180° domain wall on (010) in polar orthorhombic (Pca21) Hf0.821Ti0.179O2, tetragonal distortion pattern reversed across the wall, polar layers aligned, Pbca-like at the wall, single random configuration of 168 sites / HSE06 on r2SCAN+rVV10 geometries (remark: not checked against measurements) / wall energy 12 mJ/m²
(11-20) 180° domain wall in wurtzite CuBr, inversion domain boundary running along the armchair direction / DFT-r2SCAN (remark: not checked against measurements; the functionals may have ended in unlike forms of the wall) / wall energy 2.7 mJ/m²
180° domain wall on (010) in polar orthorhombic (Pca21) HfO2, 0% a-axis and +1.5% b-axis strain transverse to the polar axis, tetragonal pattern maintained, polar layers in registry / HSE06 on r2SCAN+rVV10 geometries (remark: not checked against measurements) / wall energy 335.8 mJ/m² / barrier for the whole wall to move one step (with oxygen staying in its cation tetrahedron) 79.5 mJ/m²
180° domain wall on (010) in polar orthorhombic (Pca21) Hf0.833La0.083Ta0.083O2, tetragonal distortion pattern preserved across the wall, polar layers aligned, single random configuration of 216 sites / PBEsol on r2SCAN+rVV10 geometries (remark: not checked against measurements) / wall energy 281 mJ/m² / mean barrier for the wall to move one step, held flat (with oxygen staying in its cation tetrahedron) 70 mJ/m²